rev-vdW-DF2 predicts that Ag₄NCl [P-6m2, hexagonal] (using the Na₄NCl cell parameters) has a nearest-neighbor distance averaged over all atoms of 2.590 Å and an average distance from the Ag site to its first coordination shell of 2.748 Å.